DFT results

According to r2SCAN+rVV10//rev-vdW-DF2, the reaction Rh(cod)(Cp)* → Rh(cyclo[CCHCHCHCH])(cod)* + H* on Rh(111) precovered with 5.1 O per nm² (1.57 nm² cell, cod: 1,5-cyclooctadiene) (remark: the same calculation in rev-vdW-DF2 missed its lab check on clean surfaces' barriers; the barrier may be too high, as the path starts above the reactants' lowest state; the slab's lower magnetic state isn't used) has an Ea from the adsorbed reactant of 0.62 eV and a ΔETS relative to the clean surface (gas-phase reference for both) of 0.13 eV.

According to binary-encounter-Bethe (BEB) theory on Hartree-Fock orbitals with an ωB97M-V threshold, gaseous As(SiH3)3 (name: tris(silyl)arsine) (remark: not checked against measurements) has a 10 eV total electron ionisation (EI) cross-section of 0.180 Å², a 12 eV total electron ionisation (EI) cross-section of 1.08 Å², a 15 eV total electron ionisation (EI) cross-section of 3.44 Å², a 20 eV total electron ionisation (EI) cross-section of 7.84 Å², a 30 eV total electron ionisation (EI) cross-section of 13.6 Å² and a 50 eV total electron ionisation (EI) cross-section of 16.9 Å².

At the r2SCAN level, an O atom (bonded to 1 Ga and 3 Zn; 2.59 Å from the defect) at an O vacancy (charge +2; the missing O was bonded to 2 Ga and 1 Zn; nearest metals Ga at 1.6 Å, Zn at 1.9 Å, Zn at 2.5 Å, Ga at 2.8 Å and Zn at 3.1 Å) in InGaZnO4 in the amorphous phase (remark: such values missed their lab check; a learned potential made the glass; includes a lasting rearrangement of the glass) shows a NQCC C_Q for ¹⁷O of 1.89 MHz and a quadrupolar asymmetry parameter ηQ of 0.46.

According to LDA, Se-doped wurtzite ZnO (8.33% anion substitution) (Zn48O44Se4 supercell, zero stress) (remark: the same calculation in HSE06 missed its lab check) has a calculated energy gap (counting any defect levels) of 0.73 eV.

At the r2SCAN level, cobalt impurity at the CSL Σ5 (310)[001] symmetric tilt boundary in fcc copper (solute on the Cu site 1.1 Å away from the interface plane, boundary area of 0.81 nm² per solute atom) (remark: this method missed its lab check) shows a dopant or impurity segregation energy, bulk Cu substitutional site as zero (negative if trapped) of 0.11 eV.

According to r2SCAN, vacant N site near the boundary between Al2O3 and GaN(0001) (1.5 Å into the GaN from interface 1, the Ga face, (0001), of GaN against Al2O3, at a site bonded to 4 Ga, Fermi level at the VBM of GaN, against N2 molecules) (remark: one site in one model; the defect moves or rebonds away from this site; includes a wider rearrangement of the stack; not checked against measurements) has a defect formation energy in charge state +2 of 0.49 eV and a defect formation energy in charge state +1 of 0.88 eV.

According to r2SCAN+rVV10//rev-vdW-DF2, CO adsorbed on CO-covered Mo(110) (initial coverage 7.1 per nm²) (slab area 1.12 × 10⁻¹⁴ cm² per cell) (remark: the same calculation in rev-vdW-DF2 missed its lab check on clean surfaces) has a chemisorption or physisorption energy (negative if bound) of -1.82 eV and an adsorption energy penalty vs. the clean surface (positive = weaker binding) of 0.34 eV.

At the rev-vdW-DF2 level, Al-for-Mo substitution in a freestanding 2H-phase MoS2 monolayer (remark: a lower bound, as the guest's own compounds aren't counted; not checked against measurements) shows a formation energy of the neutral defect under Mo-rich conditions, with μ_Al referenced to fcc Al of 3.29 eV and a formation energy of the neutral defect under S-rich conditions, with μ_Al referenced to fcc Al of 0.62 eV.

At the B2GP-PLYP-D3(BJ)//ωB97X-D3(BJ) level, the gas-phase dissociative electron attachment e⁻ + AsH(OH) → AsH⁻ + OH (remark: not checked against measurements) shows a reaction threshold energy from thermochemistry at 0 K of 2.27 eV.

At the rev-vdW-DF2 level, Al(C2H5)2Cp adsorbed on Al-terminated Al3Ti(110) shows a shortest Al(adsorbate)–Al(surface) bond length of 2.91 angstrom, a d_min(Al–Ti), adsorbate Al to surface Ti of 3.14 angstrom, a d_min(C–Al), adsorbate C to surface Al of 2.49 angstrom, a length of the longest Al-C bond within the adsorbed species of 2.23 angstrom and a largest C-C bond length inside the adsorbate of 1.54 angstrom.

According to r2SCAN, Pca2₁ ZrO2 with 3.12% Sr on cation sites, compensated by vacancies on 1.56% of O sites (film orientation (111), biaxial strain +1%, one Zr31SrO63 SQS, switching path: uniform, polar ↔ spacer layer swap) (remark: the same calculation in r2SCAN+rVV10 missed its lab check; real films switch at far lower fields) has an intrinsic coercive field for forward switching, from the steepest slope of the energy path of 7.4 MV/cm and a homogeneous-switching coercive field from the path's steepest slope, backward of 6.7 MV/cm.

At the r2SCAN-D4//ωB97X-D3(BJ) level, the gas-phase ion-pair formation e⁻ + AlF3(PMe3) → AlF2(PMe3)⁺ + F⁻ + e⁻ (remark: not checked against measurements) shows a reaction threshold energy from thermochemistry at 0 K of 9.34 eV.

At the PBE0-D3(BJ) level, gaseous Hf(OMe)4(thf) (thf: tetrahydrofuran) shows a smallest Hf-O interatomic distance, central atom to ligand of 1.918 angstrom, a longest Hf–O distance from central atom to ligand of 2.396 angstrom, a central Hf atomic charge from intrinsic atomic orbitals of 1.57 e and a Bader partial charge on the Hf centre of 2.70 e.

According to PBEsol, Pca2₁ HfO2 with 18.8% Al on cation sites, compensated by vacancies on 4.69% of O sites (stress-free, one Hf26Al6O61 SQS, most favourable unconstrained ferroelectric reversal path identified in a cell of 32 f.u.) (remark: not checked against measurements; the polar phase is strongly distorted) has a barrier height for polarization switching of 7.8 meV per formula unit.

According to RPBE on r2SCAN geometries, substitutional cobalt on the aluminum site (CoAl) in RuAl (Pm-3m) (Δμi ≤ 0 and vacancy E_f ≥ 0 as the only bounds on the rich limits, no limits from other compounds) (remark: not checked against measurements) has a solution energy of Co under Ru-rich conditions, relative to bulk Co of 0.66 eV and a solution energy of Co under Al-rich conditions, relative to bulk Co of 1.93 eV.

According to r2SCAN, the complex formed by substitutional tin on the indium site and a native oxygen interstitial (Sn_{In}–O_{i}) in bixbyite In2O3 (Ia-3) (defect charge +1, In site with CN = 6, host d(In–O) = 2.13–2.23 Å) (remark: such values missed their lab check, which had only other elements) has an In 3d XPS binding energy shift from the pristine host (initial-state approximation, one atom 3.1 Å away from the defect center) of 0.47 eV, an In 3d XPS binding energy shift from the pristine host (initial-state approximation, one atom 3.2 Å away from the defect center) of 0.27 eV, an In 3d XPS binding energy shift from the pristine host (initial-state approximation, one atom 3.3 Å away from the defect center) of 0.42 eV, an In 3d XPS binding energy shift from the pristine host (initial-state approximation, one atom 3.4 Å away from the defect center) of 0.45 eV, an In 3d XPS binding energy shift from the pristine host (initial-state approximation, one atom 3.5 Å away from the defect center) of 0.40 eV and an In 3d XPS binding energy shift from the pristine host (initial-state approximation, one atom 4.0 Å away from the defect center) of 0.51 eV.

According to detailed balance with unit sticking on r2SCAN+rVV10//rev-vdW-DF2, CH3OH adsorbed on Ni/Si-terminated NiSi(111) (remark: the same calculation in rev-vdW-DF2 missed its lab check on binding energies) has a common logarithm of the desorption rate coefficient k_des in s⁻¹ at 200 °C of 6.1, a common logarithm of the desorption rate coefficient k_des in s⁻¹ at 300 °C of 7.8 and a common logarithm of the desorption rate coefficient k_des in s⁻¹ at 400 °C of 9.0.

According to harmonic transition-state theory on optB88-vdW//rev-vdW-DF2, the elementary reaction Ru(acac)3(ads) + O(ads) → Ru(CH3C(O)CHC(CH2)O)(acac)2(ads) + OH(ads) on the Ru(0001) surface (acac: acetylacetonate) (remark: the same calculation in rev-vdW-DF2 missed its lab check on barriers; an adsorbed state has a lower form, perhaps behind a barrier; the barrier may be too low, as DFT didn't follow the whole path) has a log10 k_fwd (s⁻¹ per site, unit coverages) at 200 °C of 1.9, a log10 k_fwd (s⁻¹ per site, unit coverages) at 300 °C of 3.7 and a log10 k_fwd (s⁻¹ per site, unit coverages) at 400 °C of 5.1.

According to r2SCAN, the 14 O atoms (those within 4 Å of the defect) at an O vacancy holding one H (charge +1; as H on metal; the missing O was bonded to 1 In and 3 Zn; nearest metals Zn at 1.7 Å, In at 2.2 Å, Zn at 2.4 Å, Zn at 2.5 Å and In at 3.3 Å) in amorphous In-Zn oxide (In:Zn = 1:1) (remark: not checked against measurements; a learned potential made the glass; without the cell's charged background, about 0.2 eV higher per unit of positive charge) has an initial-state ⟨EB(defect) − EB(no defect)⟩ for the O 1s level of the same atoms of 0.05 eV.

At the harmonic transition-state theory on RPBE//rev-vdW-DF2 level, the loss of one H atom from adsorbed CH2NH to the Al/Sc-terminated Al3Sc(111) surface, leaving CHNH* and H* shows a log10 k_fwd (s⁻¹) at 200 °C of 6.5, a log10 k_fwd (s⁻¹) at 300 °C of 7.6, a log10 k_fwd (s⁻¹) at 400 °C of 8.4, a common logarithm of the rate constant of the back reaction in s⁻¹ per site, at 300 °C and unit coverages of 8.4 and a reactive sticking coefficient at 300 °C (log10) of 0.0.

According to RPBE on r2SCAN geometries, Mo on Ti's site in amorphous Ti42C17N41 (mean over sites) (remark: not checked against measurements; a learned potential made the glass; sites were chosen for an easy hop of the host's atom) has a dopant–vacancy pair binding energy, adjacent Ti vacancy, positive if attractive of 0.03 eV, a vacancy exchange barrier with a neighboring Ti vacancy of 1.81 eV and a relative activation energy for vacancy hopping vs Ti (barrier difference less binding) of 0.46 eV.

At the B2GP-PLYP-D3(BJ)//ωB97X-D3(BJ) level, gaseous WClBr⁻ (sextet, anion of: bromochlorotungsten) (remark: a ground state's spin is unsure; the ion may have a lower form) shows a change in electronic energy from sextet to quartet of 0.09 eV.

At the transition-state theory on optB88-vdW//r2SCAN+rVV10 level, the reaction B2H6 → B2H5* + H* on bare Si0.5Ge0.5(100) in the p(2×2) buckled-dimer reconstruction (1.22 nm² periodic slab, gas held at 10 Pa) (remark: r2SCAN+rVV10 missed its lab check on sticking probabilities; a by-product's leaving isn't counted; a lower path may exist; one random arrangement of the alloy; other bonds change too; the product can fall back, so it assumes a further step that takes 1 s) shows a log₁₀ of the net reaction rate per surface site (s⁻¹) at 150 °C, side reactions ignored of 1.8, a log₁₀ of the net reaction rate per surface site (s⁻¹) at 250 °C, side reactions ignored of -0.7, a log₁₀ of the net reaction rate per surface site (s⁻¹) at 350 °C, side reactions ignored of -2.4 and a log₁₀ of the net reaction rate per surface site (s⁻¹) at 450 °C, side reactions ignored of -3.6.

At the rev-vdW-DF2 on r2SCAN+rVV10 geometries level, free-standing monolayer h-BN with a four-atom hole (one N and its three neighbours) whose 6 rim atoms are O-substituted, plus one adsorbed Mo atom (remark: the same calculation in r2SCAN+rVV10 missed its lab check; the top is a crossing of two electronic states) shows a transition-state energy relative to the isolated atom, for passage through the sheet of 0.41 eV and a transition-state energy for passing through the sheet, relative to an adatom on the pristine sheet of 0.66 eV.

At the ωB97X-D3(BJ) level, the pre-reactive complex in the gas-phase insertion reaction of MoO2Br2 with SiF2 to give MoO2(SiBrF2)Br (S = 0) shows a S − S(separated reactants) at 298 K and 1 bar of -162.3 J/(mol K), a molybdenum–fluorine interatomic distance for the additional bond joining the reactants of 2.50 angstrom, a Mayer bond order (MBO) of the additional Mo–F bond linking the reactants of 0.18, an oxygen–silicon interatomic distance for the additional bond joining the reactants of 2.08 angstrom, a Mayer bond order (MBO) of the additional O–Si bond linking the reactants of 0.41 and a q_Hirshfeld (first reactant fragment) of 0.14 e.

According to HSE06, filled skutterudite BaPt4Ge12 (r2SCAN-relaxed structure) has a ρ₀λ product (constant mean free path approximation) of 19.8 ×10⁻¹⁶ Ω m².

At the r2SCAN level, an In atom (neighbours O at 2.10, 2.13, 2.13, 2.14 and 2.15 Å; nearest metal Zn at 2.97 Å) in amorphous In-Ga-Zn oxide (In:Ga:Zn = 2:1:2) (defect-free, quenched sample 3) (remark: not checked against measurements; a learned potential made the glass) shows a ΔEB(In 1s, initial state) with respect to the pristine-film In average of -0.26 eV.

At the one-shot HSE06 on r2SCAN+rVV10 orbitals and geometries level, an unsupported 8-cation-layer (011) slab cleaved from ferroelectric o-ZrO2 (Pca21) (c-axis polarization, 38 Å² cell, 2 H2O added to each surface, 1 H⁺ relocated from the positively poled to the negatively poled surface) (remark: not checked against measurements; sensitive to the arrangement of H; the k-mesh can miss a band edge) shows an electron affinity of the P+ face measured from the bulk EC of 2.45 eV and an electron affinity of the P− face measured from the bulk EC of 1.31 eV.

According to r2SCAN+rVV10, Ir_5 cluster on α-cristobalite SiO2(101) with 4.9 single silanols per nm² (before reaction with the surface) (remark: this method missed its lab check; may include a change of the surface itself; rests on an intact structure that is metastable against reacting with the surface; the program warned about an electronic state; the flat form isn't level) has an energy of the heaped or upright form less the flat-lying form of -0.21 eV.

According to ωB97M-V//ωB97X-D3(BJ), the gas-phase dissociation NiF(acac)⁻ → Ni(acac)⁻ + F (acac: acetylacetonato) (remark: not checked against measurements) has a dissociation energy D_0 of 5.80 eV.

According to r2SCAN+rVV10//rev-vdW-DF2, the reaction (CH3)3CN* → CH3C(CH2)(CH3)N* + H* on Mo/Si-terminated tetragonal MoSi2(110) (remark: not checked against measurements) has an energy of reaction with all species adsorbed separately of 0.62 eV.

At the HSE06 level, Hf2Ni2Sn (P4/mbm) (r2SCAN-relaxed structure) shows a ballistic-limit conductance per cross-sectional area, current crossing the (001) plane of 0.687 ×10¹⁵ S/m², a ballistic-limit conductance per cross-sectional area, current crossing the (100) plane of 0.219 ×10¹⁵ S/m², a ballistic-limit conductance per cross-sectional area, current crossing the (110) plane of 0.213 ×10¹⁵ S/m², a ballistic-limit conductance per cross-sectional area, current crossing the (101) plane of 0.633 ×10¹⁵ S/m² and a ballistic-limit conductance per cross-sectional area, current crossing the (111) plane of 0.592 ×10¹⁵ S/m².